* a-SiCN:H with 21 at.% H (modeled as Si46N32C26H28), reaction Si-H + HF → Si-F + H2 of one molecule with one Si-H bond, at one 1.47 Å bond picked for a low transition state, with the attacked Si bonded to 1 H, 2 N and 1 C, and the leaving H to 1 Si, with the molecule beside it, before it reacts: r²SCAN+rVV10 (remark: the glass is a bond-switching model) Bader effective charge of the Si being attacked 2.88 e, q_Bader(leaving H) -0.67 e, partial charge (Bader) on the molecule's F -0.78 e, Bader charge on the transferred H atom 0.69 e
* Hf3Ge2 (P4/mbm, no. 127), crystal structure from r2SCAN: r2SCAN (ρ₀λ)_a, constant mean free path 18.3 ×10⁻¹⁶ Ω m², (ρ₀λ)_c, constant mean free path 13.0 ×10⁻¹⁶ Ω m², resistivity-mean free path product ρλ in the constant-λ approximation (from the orientationally averaged conductivity) 16.1 ×10⁻¹⁶ Ω m²
* Cl⁻ production by DEA to gas-phase ZnCl2(C2H4) with ZnCl(C2H4) as the neutral fragment: B2GP-PLYP-D3(BJ)//ωB97X-D3(BJ) (remark: not checked against measurements) thermodynamic threshold energy at 0 K 0.68 eV
* (Ti, C)-codoped Al0.67Sc0.33N in the layered hexagonal structure (buckling fixed at zero, 4.17% cation and 4.17% anion substitution, respectively), zero external stress, random alloy modelled by one Al30Sc16Ti2C2N46 SQS: HSE06 on r²SCAN+rVV10 geometries (remark: not checked against measurements) energy relative to the wurtzite-type (B4) structure 67.5 meV per formula unit